Relaxed structures from a DFT study of the reaction C6H6N* + H* → aniline at a full inhibitor layer of aniline (bound by aniline + OH* → C6H6N* + H2O; 4.9 per nm²) on hydroxylated wurtzite ZnO(0001), with 5.6 bridging OH per nm²

They can include metastable forms and reference structures, such as a clean host or a free molecule. Learned potentials proposed many of the starting structures, and made any amorphous part.

A slab (C42H51N7O65Zn64), relaxed in r2SCAN+rVV10 with the first 72 atoms held:
229
Lattice="12.9027 0 0 -6.4513 11.174 0 0 0 32.5" pbc="T T F"
H -0.041 1.796 6
H 6.411 1.796 6
H -1.653 4.59 6
H 4.798 4.59 6
H -3.266 7.383 6
H 3.185 7.383 6
H -4.879 10.177 6
H 1.572 10.177 6
O -0.044 1.796 6.964
O 3.194 1.811 6.997
O 6.407 1.796 6.964
O 9.645 1.811 6.997
O -1.657 4.589 6.964
O 1.581 4.605 6.997
O 4.794 4.589 6.964
O 8.033 4.605 6.997
O -3.27 7.383 6.964
O -0.032 7.398 6.997
O 3.182 7.383 6.964
O 6.42 7.398 6.997
O -4.883 10.176 6.964
O -1.644 10.192 6.997
O 1.569 10.176 6.964
O 4.807 10.192 6.997
Zn 4.696 0.817 7.592
Zn 11.148 0.817 7.592
Zn 1.662 0.919 7.625
Zn 8.113 0.919 7.625
Zn 3.084 3.61 7.592
Zn 9.535 3.61 7.592
Zn 0.049 3.712 7.625
Zn 6.5 3.712 7.625
Zn 1.471 6.404 7.592
Zn 7.922 6.404 7.592
Zn -1.564 6.506 7.625
Zn 4.887 6.506 7.625
Zn -0.142 9.197 7.592
Zn 6.309 9.197 7.592
Zn -3.177 9.299 7.625
Zn 3.275 9.299 7.625
O 1.54 0.836 9.559
O 7.991 0.836 9.559
O 4.808 0.884 9.586
O 11.26 0.884 9.586
O -0.073 3.629 9.559
O 6.379 3.629 9.559
O 3.196 3.677 9.586
O 9.647 3.677 9.586
O -1.686 6.423 9.559
O 4.766 6.423 9.559
O 1.583 6.471 9.586
O 8.034 6.471 9.586
O -3.298 9.216 9.559
O 3.153 9.216 9.559
O -0.03 9.264 9.586
O 6.421 9.264 9.586
Zn 3.163 1.796 10.166
Zn 9.615 1.796 10.166
Zn 1.551 4.59 10.166
Zn 8.002 4.59 10.166
Zn -0.062 7.383 10.166
Zn 6.389 7.383 10.166
Zn -1.675 10.177 10.166
Zn 4.776 10.177 10.166
Zn -0.034 1.787 10.272
Zn 6.417 1.787 10.272
Zn -1.647 4.58 10.272
Zn 4.804 4.58 10.272
Zn -3.26 7.374 10.272
Zn 3.191 7.374 10.272
Zn -4.873 10.168 10.272
Zn 1.578 10.168 10.272
O 9.557 1.792 12.103
O -0.03 7.358 12.136
O 4.838 10.219 12.137
O -0.034 1.811 12.229
O 3.168 1.796 12.167
O 6.404 1.793 12.223
O 4.772 4.53 12.209
O -1.674 4.559 12.216
O 1.479 4.615 12.152
O 7.956 4.604 12.158
O -3.272 7.342 12.216
O 3.258 7.385 12.197
O 6.352 7.415 12.151
O 1.595 10.08 12.198
O -4.85 10.197 12.229
O -1.653 10.167 12.193
Zn 8.017 0.787 12.759
Zn 4.773 0.877 12.814
Zn 11.186 0.909 12.754
Zn 9.575 3.64 12.752
Zn 3.086 3.679 12.786
Zn -1.614 6.432 12.813
Zn 1.617 6.48 12.801
Zn 7.945 6.473 12.78
Zn -3.268 9.207 12.819
Zn -0.038 9.187 12.827
Zn 3.274 9.249 12.829
Zn 1.575 0.888 12.9
Zn -0.066 3.657 12.936
Zn 6.393 3.654 12.897
Zn 4.816 6.386 12.865
Zn 6.411 9.265 12.853
O 7.97 0.591 14.67
O 11.017 1.07 14.678
O 9.506 3.618 14.701
O 2.902 3.754 14.727
O 1.817 6.647 14.73
O 7.854 6.565 14.749
O 4.823 0.87 14.843
O 4.843 6.185 14.802
O -1.557 6.436 14.757
O -3.222 9.097 14.803
O -0.074 9.132 14.818
O 3.443 9.322 14.762
O 6.502 9.333 14.82
O 1.591 0.948 14.876
O -0.172 3.644 14.925
O 6.399 3.634 14.883
Zn -1.663 10.148 15.164
Zn 6.537 1.725 15.417
Zn 9.355 1.81 15.422
Zn 8.012 4.698 15.355
Zn -3.264 7.213 15.355
Zn 1.669 9.981 15.425
Zn 4.912 10.433 15.426
Zn -0.182 1.732 15.471
Zn 3.187 1.913 15.478
Zn 4.629 4.371 15.506
Zn -1.855 4.605 15.459
Zn 1.411 4.795 15.457
Zn 0.085 7.286 15.496
Zn 6.267 7.434 15.485
Zn 3.459 7.469 15.458
Zn -4.754 10.186 15.5
O 9.504 5.549 16.565
N 12.293 0.277 16.943
N 7.858 1.86 16.989
N 4.194 2.863 16.99
N 0.577 5.878 16.978
N 4.908 7.922 16.954
H 5.141 8.913 17.039
H -6.098 11.115 17.046
H 5.108 2.436 17.135
H -0.572 3.434 17.162
H 6.894 4.399 17.232
H -4.4 7.964 17.165
N 1.823 9.185 17.18
H -0.456 10.535 17.209
H 7.985 0.893 17.289
N -4.082 10.577 17.298
H 9.587 5.515 17.525
H 1.259 6.47 17.451
H 2.734 8.836 17.459
H 2.435 0.368 17.609
H 1.699 3.656 17.621
H 3.497 5.806 17.797
C -0.944 4.161 17.878
C -0.347 5.431 17.945
H 3.418 10.818 17.994
C 7.632 2.595 18.172
C 7.155 3.912 18.17
C -4.282 8.34 18.181
C -0.165 10.13 18.181
C 11.854 0.417 18.287
C 3.604 2.894 18.273
C 4.774 7.473 18.288
C 1.045 9.419 18.286
C -4.149 9.725 18.377
C 2.287 3.32 18.47
C 3.979 6.366 18.598
C 10.585 0.03 18.715
H 10.585 2.76 18.758
C -1.882 3.75 18.828
H 0.83 1.202 18.922
C -0.704 6.258 19.02
H 8.505 6.393 19.051
H -0.259 7.243 19.098
H 6.007 9.029 19.124
C -0.145 0.874 19.249
C 8.596 7.453 19.242
H -1.872 10.938 19.159
H 5.335 2.106 19.272
H 6.474 5.586 19.317
C 5.375 8.175 19.342
C -0.958 10.379 19.286
H 8.08 0.941 19.446
C 7.798 1.982 19.421
C 4.318 2.454 19.395
C 6.887 4.586 19.355
C 1.417 8.975 19.572
C 1.72 3.337 19.739
H 2.346 8.427 19.689
C -4.093 10.169 19.714
H 2.458 0.057 19.913
H 0.7 3.68 19.859
C -2.219 4.582 19.882
C 3.782 5.986 19.918
C -1.603 5.83 19.98
C 10.266 0.051 20.071
H 3.156 5.136 20.138
H 2.851 10.858 20.393
C -0.581 9.931 20.548
C -0.468 0.907 20.593
C 7.56 2.662 20.605
C 7.109 3.977 20.583
H 9.96 4.257 20.62
C -4.246 7.909 20.553
C 3.746 2.454 20.657
C 5.168 7.796 20.659
C 0.617 9.232 20.676
C 2.443 2.901 20.843
H -1.843 6.496 20.8
C -4.15 9.279 20.773
C 11.181 0.485 21.017
C 4.367 6.7 20.957
H 0.269 1.254 21.306
H 8.612 7.209 21.379
H 5.641 8.369 21.448
H -1.213 10.119 21.407
H 4.336 2.105 21.499
H 7.706 2.144 21.547
H 6.888 4.51 21.5
H 0.936 8.871 21.649
H 2 2.923 21.831
H -4.114 9.665 21.786
H 4.196 6.401 21.984
H 10.922 0.484 22.069

A slab (C36H44N6O65Zn64), relaxed in r2SCAN+rVV10 with the first 72 atoms held:
215
Lattice="12.9027 0 0 -6.4513 11.174 0 0 0 32.5" pbc="T T F"
H -0.041 1.796 6
H 6.411 1.796 6
H -1.653 4.59 6
H 4.798 4.59 6
H -3.266 7.383 6
H 3.185 7.383 6
H -4.879 10.177 6
H 1.572 10.177 6
O -0.044 1.796 6.964
O 3.194 1.811 6.997
O 6.407 1.796 6.964
O 9.645 1.811 6.997
O -1.657 4.589 6.964
O 1.581 4.605 6.997
O 4.794 4.589 6.964
O 8.033 4.605 6.997
O -3.27 7.383 6.964
O -0.032 7.398 6.997
O 3.182 7.383 6.964
O 6.42 7.398 6.997
O -4.883 10.176 6.964
O -1.644 10.192 6.997
O 1.569 10.176 6.964
O 4.807 10.192 6.997
Zn 4.696 0.817 7.592
Zn 11.148 0.817 7.592
Zn 1.662 0.919 7.625
Zn 8.113 0.919 7.625
Zn 3.084 3.61 7.592
Zn 9.535 3.61 7.592
Zn 0.049 3.712 7.625
Zn 6.5 3.712 7.625
Zn 1.471 6.404 7.592
Zn 7.922 6.404 7.592
Zn -1.564 6.506 7.625
Zn 4.887 6.506 7.625
Zn -0.142 9.197 7.592
Zn 6.309 9.197 7.592
Zn -3.177 9.299 7.625
Zn 3.275 9.299 7.625
O 1.54 0.836 9.559
O 7.991 0.836 9.559
O 4.808 0.884 9.586
O 11.26 0.884 9.586
O -0.073 3.629 9.559
O 6.379 3.629 9.559
O 3.196 3.677 9.586
O 9.647 3.677 9.586
O -1.686 6.423 9.559
O 4.766 6.423 9.559
O 1.583 6.471 9.586
O 8.034 6.471 9.586
O -3.298 9.216 9.559
O 3.153 9.216 9.559
O -0.03 9.264 9.586
O 6.421 9.264 9.586
Zn 3.163 1.796 10.166
Zn 9.615 1.796 10.166
Zn 1.551 4.59 10.166
Zn 8.002 4.59 10.166
Zn -0.062 7.383 10.166
Zn 6.389 7.383 10.166
Zn -1.675 10.177 10.166
Zn 4.776 10.177 10.166
Zn -0.034 1.787 10.272
Zn 6.417 1.787 10.272
Zn -1.647 4.58 10.272
Zn 4.804 4.58 10.272
Zn -3.26 7.374 10.272
Zn 3.191 7.374 10.272
Zn -4.873 10.168 10.272
Zn 1.578 10.168 10.272
O 9.565 1.772 12.105
O 7.963 4.595 12.138
O -0.027 7.41 12.14
O 6.367 7.398 12.142
O -1.718 10.203 12.138
O -0.036 1.808 12.236
O 3.167 1.762 12.155
O 6.414 1.797 12.229
O 4.822 4.523 12.197
O -1.674 4.584 12.219
O 1.458 4.63 12.203
O -3.256 7.304 12.204
O 3.236 7.381 12.221
O 1.582 10.09 12.199
O -4.858 10.183 12.23
O 4.826 10.191 12.153
Zn 3.13 3.656 12.647
Zn 9.567 3.639 12.748
Zn 8.013 0.792 12.796
Zn 11.183 0.89 12.754
Zn 4.833 6.383 12.834
Zn 7.964 6.446 12.813
Zn 1.581 6.535 12.814
Zn -3.253 9.173 12.816
Zn 6.422 9.234 12.84
Zn -0.12 9.271 12.793
Zn 3.244 9.261 12.849
Zn 1.574 0.868 12.893
Zn 4.797 0.865 12.861
Zn -0.132 3.633 12.923
Zn -1.596 6.461 12.859
Zn 6.446 3.65 12.95
O 2.994 3.713 14.584
O 7.996 0.564 14.712
O 11.073 1.012 14.688
O 9.556 3.56 14.662
O 7.824 6.502 14.749
O -3.259 8.949 14.742
O -0.262 9.372 14.727
O 4.802 6.174 14.764
O -1.346 6.472 14.783
O 3.353 9.303 14.815
O 6.509 9.29 14.819
O 1.575 0.921 14.886
O 4.854 0.934 14.853
O 6.474 3.654 14.932
O 1.738 6.591 14.857
O -0.177 3.641 15.014
Zn 1.424 4.718 14.985
Zn 9.409 1.786 15.405
Zn 3.211 1.916 15.368
Zn 4.682 4.343 15.425
Zn -3.252 7.114 15.431
Zn 1.545 9.926 15.396
Zn -4.708 10.128 15.397
Zn 4.947 10.374 15.371
Zn -0.175 1.693 15.532
Zn 6.591 1.743 15.479
Zn -1.869 4.652 15.5
Zn 3.484 7.443 15.451
Zn 6.295 7.352 15.488
Zn 0.062 7.559 15.478
Zn -1.86 10.202 15.486
Zn 8.152 4.691 15.557
O 9.662 5.53 16.543
N 4.935 7.887 16.918
N 1.133 8.575 16.927
N -3.319 10.564 16.924
N 12.304 0.185 16.986
N 8.014 1.949 16.97
N 4.034 2.92 16.974
H 1.458 3.657 16.971
H 5.191 8.872 16.985
H 3.06 0.373 17.187
H 1.88 7.952 17.231
H -0.099 10.915 17.246
H -6.097 11.095 17.24
H 4.889 2.475 17.303
H 8.197 1.057 17.428
H -2.534 8.032 17.364
H 3.392 10.373 17.412
H 6.254 3.932 17.451
H 3.225 6.055 17.828
C 8.086 2.94 17.99
C 1.872 3.494 17.965
C 3.214 3.1 18.098
C 7.097 3.918 18.132
C 0.491 9.031 18.099
C -3.491 9.817 18.106
C -0.128 10.282 18.131
C 11.57 0.223 18.203
C -3.091 8.481 18.184
C 4.785 7.475 18.259
C 3.838 10.839 18.291
C 3.824 6.527 18.608
H 9.953 2.234 18.78
C 9.151 2.951 18.898
H 0.005 3.931 18.917
H 6.317 8.783 19.019
C 1.037 3.628 19.066
H 2.115 0.273 19.22
C 7.128 4.828 19.185
C -4.076 10.393 19.241
H 5.245 0.551 19.287
H 0.205 1.208 19.322
H 6.333 5.554 19.287
H -3.007 6.69 19.328
H 0.965 7.287 19.262
C -3.314 7.729 19.326
C 5.545 8.064 19.277
C 0.485 8.261 19.269
C -0.726 10.754 19.292
C 12.128 0.754 19.371
C 3.68 2.847 19.398
H 4.725 2.596 19.542
H 2.173 10.338 19.548
C 3.153 10.795 19.502
C 3.596 6.207 19.941
C 9.174 3.847 19.953
C 8.154 4.78 20.115
H 2.826 5.49 20.188
C 1.507 3.332 20.343
C -3.914 8.307 20.44
C -0.098 8.743 20.43
C -4.282 9.647 20.392
C 2.833 2.936 20.494
C -0.707 9.994 20.453
C 11.448 0.705 20.579
C 5.315 7.744 20.604
C 10.182 0.134 20.654
H 9.998 3.81 20.658
H 8.163 5.471 20.948
C 4.333 6.817 20.947
H 0.853 3.414 21.202
H -4.082 7.725 21.337
H -0.081 8.132 21.325
H -4.737 10.122 21.255
H 5.906 8.227 21.374
H -1.177 10.363 21.355
H 11.915 1.117 21.467
H 3.225 2.72 21.481
H 9.649 0.09 21.595
H 4.144 6.574 21.985
